Calculated properties

| compound | symmetry | method | result |
|---|---|---|---|
| ScNiB2 (scandium nickel boride) | Pnma | DFT-r2SCAN | Re(ε) at 633 nm -7.9; imaginary dielectric function ε_2(633 nm) 19 |
| tetragonal Heusler Rh2MnSb | - | DFT-r2SCAN | Sb 5p PDOS per atom integrated over occupied states 3.4; band center ε_5p − E_F of occupied Sb states -5.24 eV |
| Rb2LiIrCl6 (rubidium lithium iridium chloride) | P-3m1 | DFT-HSE06 | calculated E_gap 3.45 eV |
| CeHg2I8 | C2/m | r²SCAN+rVV10 | average volume per atom 41.7 Å³/atom |